Calculated properties

Task: estimate the r2SCAN with HSE06 band edges result for Zr vacancy in Sr2Zr3O8 (C2/m) (site 4h at 0 0.26 0.5).
Answer: number of unpaired electrons in the +4 charge state 2

Task: estimate the r2SCAN with HSE06 band edges result for the point defect O(F) in trigonal BiB₂O₄F (P3₂, No. 145).
Answer: number of unpaired electrons in the +3 charge state 0.00 and number of unpaired electrons in the +2 charge state 1

Q: What does r2SCAN with HSE06 band edges give for the point defect Scᵢ in rhombohedral Y₃ScO₆ (R-3, No. 148)?
A: The number of unpaired electrons in the +1 charge state is 0.00.

Q: What does r2SCAN with HSE06 band edges give for the point defect Nb(Hf) in triclinic Lu₄Hf₃O₁₂ (P-1, No. 2) (Wyck. 1a, frac. coords. 0 0 0)?
A: The number of unpaired electrons in the -2 charge state is 1.

Q: What does r2SCAN with HSE06 band edges give for the point defect Ba(Ni) in 2H-barium nickelate (P6₃/mmc, No. 194)?
A: The number of unpaired electrons in the +2 charge state is 2.

Task: estimate the r2SCAN+rVV10 with HSE06 band edges result for the point defect Seᵢ in monoclinic Sr₄SeS₃ (C2/m, No. 12).
Answer: number of unpaired electrons in the -2 charge state 0.00

Task: estimate the r2SCAN with HSE06 band edges result for Ce on Li's site in Li4UO5 (I4/m) (remark: further charges may be stable).
Answer: number of unpaired electrons in the +1 charge state 2

Q: What does r2SCAN with HSE06 band edges give for the point defect W(Nb) in monoclinic strontium metaniobate (Wyckoff position 4e at (0.01, 0.53, 0.14))?
A: The number of unpaired electrons in the -1 charge state is 2.